| Formula | Symmetry | System | Functional | Remark | Result |
|---|---|---|---|---|---|
| initially bare W(100), after adsorbing 20.0 F per nm² | - | removal of one surface atom as WF4(g), 0.80 nm² cell | RPBE//r²SCAN+rVV10 | not checked against measurements; a rebuilt layer, which a real surface needn't reach; an upper bound; r2SCAN+rVV10's magnetism here may be an artefact | lowest-energy removal cost among the sites examined, any ligands taken off the surface 1.37 eV |
| O-site Cl dopant in amorphous InGaZnO (In/Ga/Zn = 5/1/6) | - | charge +1, as a chloride ion, with Cl bonded to In at 2.59 Å, In at 2.78 Å, In at 2.78 Å, In at 2.89 Å, In at 3.00 Å | r²SCAN | a learned potential made the glass | highest harmonic LVM wavenumber of the defect in a rigid host 253 cm⁻¹; net atomic charge of that Cl from Bader analysis -0.69 e |
| complex between the products InBrCl2 and HCl of the gas-phase InCl3 + HBr protolysis | - | multiplicity = 1 | r²SCAN-D4//ωB97X-D3(BJ) | not checked against measurements | relative enthalpy ΔH at 298 K (isolated reactants taken as zero) -50.0 kJ mol⁻¹ |
| Rh | Fm-3m | cleavage through a sheet of Y on Rh sites in the (111) plane, 4.0 Y per nm² or 1 per 4 primitive cells of the plane, neutral cell, cut between atomic planes 2.19 Å apart | r²SCAN | r2SCAN probably overstates the clean faces' magnetism | decohesion energy without relaxation at a separation of 0.25 Å beyond the equilibrium interplanar spacing 0.355 J/m^2; decohesion energy without relaxation at a separation of 0.45 Å beyond the equilibrium interplanar spacing 0.896 J/m^2; decohesion energy without relaxation at a separation of 0.5 Å beyond the equilibrium interplanar spacing 1.041 J/m^2; decohesion energy without relaxation at a separation of 0.65 Å beyond the equilibrium interplanar spacing 1.471 J/m^2; decohesion energy without relaxation at a separation of 0.9 Å beyond the equilibrium interplanar spacing 2.124 J/m^2; decohesion energy without relaxation at a separation of 1.4 Å beyond the equilibrium interplanar spacing 3.072 J/m^2 |
| NH2/NH-terminated β-Si3N4(0001) (6.0 and 6.0 nm⁻², respectively) | - | reaction N-H* + N-Ti(NMe2)3* → (N)2Ti(NMe2)2* + HNMe2 (later ligand exchange; following N-H* + Ti(NMe2)4 → N-Ti(NMe2)3* + HNMe2; the grafted Ti is bonded to one NH of the surface), lateral cell size 1.50 nm² | RPBE//r²SCAN+rVV10 | not checked against measurements | reaction energy to the separated products, at the best site found -0.16 eV |
| HfSiO4 | I41/amd | Si on Hf's site next to interstitial H, charge -1 | r²SCAN | such values missed their lab check | initial-state O 1s BE shift vs. pristine bulk (one atom, 2.0 Å from defect center) 0.78 eV; initial-state O 1s core-level binding-energy shift relative to the perfect crystal (single atom 2.1 Å from the defect center, lower value of the 2 inequivalent sites at that distance) 0.82 eV; O 1s BE shift vs. defect-free bulk in the initial-state approximation (single atom 2.1 Å from the defect centre, higher-valued of 2 environments at this distance) 0.93 eV; initial-state O 1s BE shift vs. pristine bulk (one atom, 2.3 Å from defect center) -1.56 eV; initial-state O 1s core-level binding-energy shift relative to the perfect crystal (single atom 2.4 Å from the defect center, lower value of the 2 inequivalent sites at that distance) -1.66 eV; O 1s BE shift vs. defect-free bulk in the initial-state approximation (single atom 2.4 Å from the defect centre, higher-valued of 2 environments at this distance) -0.86 eV |
| clean (100) surface of silicon with buckled dimers in a p(2×2) arrangement | - | one impact of a neutral 75 eV Ar atom, incidence 0° from the normal, target 0.1 Å from the centre of the widest open gap between the top atoms, straight path 2.00 Å from Si located 1.4 Å below the top and 0.10 Å from Si located 2.7 Å below the top, T_slab = 0 K | r²SCAN molecular dynamics | the slab is thin for this impact; one trajectory, not a mean | end-of-run kinetic energy of the non-escaping atoms at t = 686 fs 2.66 eV; rise in the system's potential energy when the run ends at 686 fs 10.48 eV; energy dissipated by the damping representing the surrounding solid by the end of the 686 fs run 12.51 eV |
| 3-layer stack of α-In2Se3-type In2S3 (fourfold side down) in AbBcA BaAcB AbBcA stacking | - | stacking sequence read from the bottom up, capital letters denote anions | rev-vdW-DF2 with spin-orbit coupling | not checked against measurements; rough, as the gap is nearly or fully closed | valence band maximum at 0.29 of the way from Γ to M relative to the upper vacuum level -7.191 eV; share of the VBM partial charge density in layer 1 from the bottom 0.00 %; share of the VBM partial charge density in layer 2 from the bottom 0.00 %; share of the VBM partial charge density in layer 3 from the bottom 100 %; conduction band edge at a fraction 0.11 of the path from Γ to K with respect to the vacuum level above the slab -7.232 eV; layer-projected weight of the conduction band minimum (CBM) on layer 1 from the bottom 1 % |
| hydroxylated monoclinic HfO2(-111) surface (2.3 terminal OH/nm², 2.3 bridging OH/nm²) | - | S atom (bonded to O and Hf of the surface) of adsorbed atomic S, at a coverage of 0.76/nm² | PBEsol ΔSCF on r²SCAN+rVV10 geometries | its lab check passed, but had no case like this; a bond of the surface opens | binding energy E_b of the sulfur 2p3/2 level with respect to the vacuum level of the surface without adsorbates (calibrated to one measured line) 167.56 eV |
| rutile GeO2 | - | substitutional zinc on the germanium site (Zn_Ge), charge 0, spin 1, about Cs symmetry, nucleus: O with 2 Ge at 1.81 to 1.83 Å and 1 Zn at 1.95 Å, 4.04 Å from the atom with the most spin | r²SCAN on HSE06 geometries | - | eQV_zz/h at the ¹⁷O nucleus 7.32 MHz; spin density integrated over the atom's Voronoi cell 0.111 electrons |
| gas-phase proton-transfer reaction SiHCl2F + HF → SiHClF2 + HCl | - | - | CCSD(T)//ωB97X-D3(BJ) | - | Δ_rH(298 K) -56.7 kJ mol⁻¹ |
| In diffusion along the Σ3 (112)[1-10] symmetric tilt grain boundary in bcc Mo | - | - | RPBE | the same calculation in r2SCAN missed its lab check | activation energy Q for diffusion parallel to [1-10], incl. any defect formation 3.51 eV; activation energy Q for diffusion parallel to [11-1], incl. any defect formation 3.29 eV; minimum activation energy over directions, referenced to bulk diffusion -0.37 eV; Q_gb,min − Q_bulk + E_seg -0.58 eV |
| decomposition of surface-bound CH3C(CH2)(CH3)N to surface-bound CH3C(CH2)CH3 and N on Si-terminated Mo3Si(110) bearing an N precoverage of 14.8 per nm² | - | lateral cell area: 1.35 nm² | RPBE//rev-vdW-DF2 | not checked against measurements; the surface itself rearranges; the layer rearranges into a lower form than its reference; the layer has a lower arrangement that the search missed; may include a further rebuilding of the surface | reaction energy with each species adsorbed separately 1.26 eV |
| Ru(Me-amd)2(CO)2 adsorbed on Ru(10-15) precovered with 5.9 Al per nm² | - | 1.69 nm² cell, Me-amd: N,N'-dimethylacetamidinate | optB88-vdW//rev-vdW-DF2 | the same calculation in rev-vdW-DF2 missed its lab check on clean surfaces; an adsorbed state may be short-lived; the clean surface was searched harder than the layer; it binds differently on the clean surface | ΔE_ads relative to the clean surface (positive = weaker adsorption) 1.29 eV |
| amorphous Ga-Zn-O with Ga:Zn = 1:2 | - | O atom (bonded to 4 Zn; 3.09 Å from the defect) at an O vacancy (charge +2; the missing O was bonded to 1 Ga and 2 Zn; nearest metals Zn at 1.9 Å, Ga at 2.2 Å, Zn at 2.6 Å, Ga at 3.2 Å and Ga at 3.9 Å) | HSE06 on r²SCAN geometries | such values missed their lab check; a learned potential made the glass; includes a lasting rearrangement of the glass | C_Q (e²qQ/h) of ¹⁷O 1.92 MHz |
| near-interfacial oxygen vacancy in the HfO2/GaAs(110) system | - | 2.0 Å into amorphous HfO2 from interface 1, the upper GaAs(110) face against HfO2, site bonded to 3 Hf | HSE06 | one site in one model | total spin moment in charge state 0 0.00 μ_B; R_min(Hf-Hf) across the vacancy (charge 0) 3.26 Å |
| NiSi | Pnma | interstitial iodine (I_i) diffusion, I on the Si site with that atom kicked out in the ground state, along the fastest diffusion direction, [010], HI and H2 at 1 bar each, assuming a dilute solution and no compound formation | r²SCAN + harmonic transition-state theory | not checked against measurements; the lowest interstitial has a host atom off its site, which may take a high barrier to reach; the small cell strains the interstitial, raising its energy; the small cell strains the saddle, raising its energy; one saddle of the network is mostly a move of host atoms, with an assumed prefactor | base-10 logarithm of the permeability in atoms per meter per second at 100 °C -108.0; base-10 logarithm of the permeability in atoms per meter per second at 400 °C -52.4; base-10 logarithm of the permeability in atoms per meter per second at 800 °C -26.6 |
| amorphous SiO2 with 4.1 OH per nm² | - | reaction (O)2Zr(NMe2)2* + H2O → (O)2Zr(NMe2)(OH)* + HNMe2 (co-reactant's ligand exchange; following O-H* + Zr(NMe2)4 → O-Zr(NMe2)3* + HNMe2 and then O-H* + O-Zr(NMe2)3* → (O)2Zr(NMe2)2* + HNMe2; the grafted Zr is bonded to two O and one OH of the surface), 1.45 nm² cell | HSE06-D3(BJ)//r²SCAN+rVV10 with a ωB97M-V cluster correction | not checked against measurements; includes a rearrangement of the surface; one patch of a glass that a learned potential made | reactant E_ad (negative for exothermic adsorption) -0.77 eV |
| WO3 | P2_1/c | titanium at an interstitial site (Ti_i) | HSE06 | a lower state may be missing; a less sure level; less sure for a partly filled d or f shell; the host's gap is unsure; this method missed its lab check | transition level (+3/+4) below E_c 0.23 eV |
| fluorine-modified bixbyite In2O3(111) with bridging fluorine at an areal density of 3.4 atoms/nm² | - | etch step *InF + *O + HF(g) + HF(g) → *InF-F + *O-H + HF(g) (HF splitting its H-F bond over InF and O, with a second HF as the proton's relay), at a site with one In that starts bonded to O at 2.15, O at 2.16, O at 2.20, O at 2.25, O at 2.27 and F at 2.28 Å, 1.78 nm² cell | r²SCAN+rVV10 | - | post-reaction outward dipole of the simulation cell minus that of the pre-reaction surface (any gas-phase product excluded) -0.18 e Å |
| splitting of H2* into 2 H* on Al-terminated Al3Ta(110) with Al precoverage of 17.2 per nm² | - | lateral cell area: 1.4 nm² | harmonic transition-state theory on optB88-vdW//rev-vdW-DF2 | the same calculation in rev-vdW-DF2 missed its lab check on clean surfaces' barriers; a stray imaginary mode, so a lower structure may lie near | 200 °C forward rate constant, log10(k/s⁻¹) -1.5; 300 °C forward rate constant, log10(k/s⁻¹) 0.4; 400 °C forward rate constant, log10(k/s⁻¹) 1.8 |
| amorphous InGaZnO4 cooled from the melt at 3 K/ps | - | Ga atom (bonded to 4 O; 3.23 Å from the defect) at interstitial H (charge -1; as H on metal; nearest metals In at 1.8 Å, Zn at 2.5 Å, Ga at 2.9 Å, In at 3.1 Å and Ga at 3.1 Å) | LAK on r²SCAN geometries | such values missed their lab check; a learned potential made the glass; usually not the lowest form at this charge; includes a lasting rearrangement of the glass | ⁷¹Ga quadrupolar coupling constant C_Q -13.1 MHz |
| additional F atom in a-Ru37Ta37N26 | - | averaged over cells, 50% occupancy of the most stable site in equilibrium with ideal F2 gas | RPBE on rescaled r²SCAN geometries | not checked against measurements; a most stable site has a host atom moved to another place, and a lower one may have been missed; a learned potential made the glass | log10 of the gas pressure in bar at 25 °C -82.6; log10 of the gas pressure in bar at 100 °C -64.2; log10 of the gas pressure in bar at 400 °C -31.8 |
| hydroxylated α-Al2O3(0001) slab carrying 15.3 bridging OH groups per square nanometre | - | reaction O-H* + AlH3(NMe3) → O-AlH2(NMe3)* + H2 (first ligand exchange), lateral cell size 1.37 nm² | rev-vdW-DF2//r²SCAN+rVV10 | not checked against measurements | reactant E_ad (negative for exothermic adsorption) -1.08 eV; overall reaction energy ΔE (isolated reactants → isolated products) -1.50 eV; reaction energy from separated reactants to separated products at the most favorable site found -1.78 eV; ΔE_rxn from separated reactants to products still adsorbed on the surface -1.60 eV; energy change on desorption of the product molecule (adsorbed → gas) 0.09 eV |
| wurtzite GaN | - | defect pair of a vacancy on the gallium sublattice and substitutional boron on the gallium site (V_Ga–B_Ga), charge -2, C1 symmetry, local vibrational mode: the 3rd highest of 5 found about its light atoms, in a phonon gap | r²SCAN | the defect has a further local mode, which wasn't calculated | KE(defect B)/KE(mode) 0.21; modal KE fraction (N neighbour, 1.65 Å from defect B) 0.18; modal KE fraction (N neighbour, 1.67 Å from defect B) 0.18; modal KE fraction (N neighbour, 1.66 Å from defect B) 0.12; modal KE fraction (N neighbour, 1.59 Å from defect B) 0.11; vibration angle of the defect's B atom with respect to the c-axis 54 degrees |
| Cu | Fm-3m | ordered alloy with Os on 1 of 16 Cu sites, neutral Cu15Os cell of symmetry Im-3m, in tension along [110], other stresses relaxed | r²SCAN | run without spin, though a magnetic state lies lower at the highest stress | length of the most stretched Cu–Cu bond at 0% tensile strain 2.524 Å; length of the most stretched Cu–Cu bond at 1% tensile strain 2.556 Å; length of the most stretched Cu–Cu bond at 2.5% tensile strain 2.604 Å; length of the most stretched Cu–Cu bond at 5% tensile strain 2.686 Å; length of the most stretched Cu–Cu bond at 6.2% tensile strain 2.727 Å; length of the most stretched Cu–Cu bond at 6.7% tensile strain 2.741 Å |
| BPSG with an atomic ratio B:P:Si = 3:2:14 (modeled as Si28B6P4O75) | - | reaction B-O + CH3OH → B-OCH3 + H-O of one molecule with one B-O bond, one site chosen for a low-lying TS, bond length 1.37 Å, attacked B neighbors: 3 O, leaving O neighbors: 1 B + 1 Si, B–O–Si angle: 125° | PBE0-D3(BJ) on r²SCAN+rVV10 geometries | the glass is a bond-switching model | calculated E_g (Γ point, unreacted cell without the molecule) 7.73 eV; calculated E_g (supercell, Γ, pre-reaction complex) 7.74 eV; calculated electronic gap of the cell at k = 0 in the transition state (TS) 7.80 eV; calculated Γ-point electronic gap of the cell in the reaction's final state 7.47 eV |
| amorphous multicomponent oxide with In, Ga and Zn cations in a mole ratio of 2:1:3 | - | O atom (bonded to 2 In and 2 Zn; 3.69 Å from the defect) at interstitial H (charge -1; as a hydroxyl; nearest metals Zn at 2.1 Å, Zn at 2.3 Å, Zn at 2.4 Å, In at 2.5 Å and In at 2.7 Å) | r²SCAN | not checked against measurements; a learned potential made the glass; the structure isn't a minimum in HSE06; metals trap two of the electrons, and in HSE06 such forms are almost never as stable as charge +1; includes a lasting rearrangement of the glass; without the cell's charged background, about 0.2 eV higher per unit of positive charge; with the core hole its sign may differ | initial-state O 1s core-level binding energy shift relative to the O average in the defect-free film -0.18 eV; initial-state O 1s core-level binding energy shift relative to the same atom in the defect-free structure -0.14 eV |
| (110) surface of tantalum carrying 0.8 F per nm² on the terrace | - | etch step *TaO + *F → TaOF(g) (the Ta is an adatom, and takes F from the terrace), A = 1.23 nm² per surface cell | r²SCAN+rVV10 | - | Ta-F separation at the saddle point (bond formed in the reaction) 2.37 Å; Ta–F distance at the saddle point, shorter of two bonds broken by the reaction 2.63 Å; Ta-F distance at the transition state, a bond that the reaction breaks, longer of two 4.12 Å; ν_imag of the transition state (lower bound) 135 cm⁻¹ |
| amorphous In-Zn-O with In:Zn = 1:2 | - | Zn atom (bonded to 4 O; 3.10 Å from the defect) at interstitial H (charge -1; as a hydroxyl; nearest metals Zn at 2.5 Å, In at 2.8 Å, Zn at 2.9 Å, Zn at 3.1 Å and In at 3.1 Å) | HSE06 on r²SCAN geometries | such values missed their lab check; a learned potential made the glass; it may ionize in a larger cell; metals trap two of the electrons, and in HSE06 such forms are almost never as stable as charge +1 | ⁶⁷Zn C_Q -16.7 MHz |
| tetragonal rutile SnO2 | - | defect pair of substitutional niobium on the tin site and substitutional aluminum on the tin site (Nb_Sn–Al_Sn), charge +1, spin 1/2, about Cs symmetry, nucleus: Nb with 6 O at 1.89 to 2.08 Å, part of the defect, 4.69 Å from the atom with the most spin | DD-PBE0 on HSE06 geometries | not checked against measurements | C_Q(⁹³Nb) -64.6 MHz |
| otherwise clean Si(111)-2×2 with adatoms | - | reaction I* + H* → HI(g) (recombinative desorption) at an adatom and the nearest rest atom (Ge-I and Ge-H), 1.54 nm² cell | rev-vdW-DF2//r²SCAN+rVV10 | r2SCAN+rVV10 missed its lab check on barriers; no saddle was found | reaction barrier 1.65 eV |